Calculated properties

[HSE06] Zr2Al3 (110) [P4/m, No. 83], 18.7 Å thick film: E_vac − EF = 3.6 eV
[HSE06] Hf5RuRh4, (110)-oriented slab, t ≈ 9 Å, outermost Rh atoms replaced with Co: E_vac − EF = 4.0 eV
[PBEsol] SrMg2SnSi (100) [I4mm, No. 107], 6.9 Å thick film: E_vac − EF = 3.7 eV
[PBEsol] RuNiCuAl2 (110) [I4mm, No. 107], 4.2 Å thick film: E_vac − EF = 4.9 eV
[r²SCAN+rVV10] Y2SiSe (11-20) [R-3m, No. 166], 8.1 Å thick film: E_vac − EF = 3.8 eV
[r2SCAN] molybdenum diarsenide (MoAs2) [Cmc21, No. 36], (010) face, 11.7 Å thick film: E_vac − EF = 4.8 eV
[r2SCAN] full-Heusler NbNi2Ga (110), 4.2 Å thick film: E_vac − EF = 4.6 eV
[r²SCAN+SOC] ordered Hf0.6Ti0.4N (110) [I4/mmm, No. 139], 8.8 Å thick film: E_vac − EF = 2.1 eV
[r2SCAN] ZrAg4 (001) [Immm, No. 71], 7.3 Å thick film: E_vac − EF = 3.4 eV
[r2SCAN] Hf4FeSi (110) [P4/mcc, No. 124], 9.0 Å thick film: E_vac − EF = 3.2 eV
[PBEsol] TiGa2 (001) [I41/amd, No. 141], 12.1 Å thick film: E_vac − EF = 4.1 eV
[r2SCAN] Co8Al [I4/mmm], (100) surface, 11.1 Å film: E_vac − EF = 4.5 eV
[PBEsol] V11Ru [Immm], (001) surface, 12.5 Å film: E_vac − EF = 4.9 eV
[HSE06] Sc5Ag4Al (110) [P4/mmm, No. 123], 7.2 Å thick film: E_vac − EF = 3.6 eV
[SOGGA] MgPdGa [P-62m], (10-10) surface, 14.9 Å film: E_vac − EF = 4.2 eV
[r2SCAN] Fe6Pt5Ni [Immm], (001) surface, 16.9 Å film: E_vac − EF = 4.9 eV